According to GGA-PBE, TiWCN (P3m1) has a DOS within ~0.4 eV of E_F of 0.312 states/eV per atom, a spin polarisation near the Fermi level of -6.21 % and a max. atomic spin moment m_s of 0.579 μ_B. According to r2SCAN+D4, fcc potassium metal has a DOS within ~0.4 eV of E_F of 0.767 states/eV per atom.